First-principles data

We ran r2SCAN+rVV10 on α-mercury(I) molybdate (C2/c) (at 600 K) and found that its median free path (heat carriers) is 8.6 nm, its median speed (heat carriers) is 1.8 km/s and its median lifetime (heat carriers) is 5.7 ps.
When OsInSr2O6 (P2_1/c) (at 600 K) is calculated with r2SCAN, the median free path (heat carriers) is 11 nm, the median speed (heat carriers) is 2.9 km/s and the median lifetime (heat carriers) is 3.5 ps.
When dicesium cerium hexachloride (P-3m1) (at 300 K) is calculated with r2SCAN+rVV10, the median free path (heat carriers) is 5.3 nm, the median speed (heat carriers) is 1.5 km/s and the median lifetime (heat carriers) is 3.4 ps.
When magnesium carbonate (P321) (at 600 K) is calculated with r2SCAN, the median free path (heat carriers) is 7.8 nm, the median speed (heat carriers) is 4.2 km/s and the median lifetime (heat carriers) is 1.8 ps.
When Cu3V2O8 (P21/c) (at 600 K) is calculated with r2SCAN, the median free path (heat carriers) is 23 nm, the median speed (heat carriers) is 3.2 km/s and the median lifetime (heat carriers) is 5.9 ps.
We ran r2SCAN on MgCa2AsP (Cmc2_1) (at 300 K) and found that its median free path (heat carriers) is 28 nm, its median speed (heat carriers) is 2.8 km/s and its median lifetime (heat carriers) is 9.2 ps.
When inverse spinel nickel manganite (Imma) (at 300 K) is calculated with r2SCAN+U, the median free path (heat carriers) is 82 nm, the median speed (heat carriers) is 3.6 km/s and the median lifetime (heat carriers) is 22 ps.
We ran r2SCAN on BeCd3O4 (Pmn2_1) (at 300 K) and found that its median free path (heat carriers) is 32 nm, its median speed (heat carriers) is 1.9 km/s and its median lifetime (heat carriers) is 15 ps.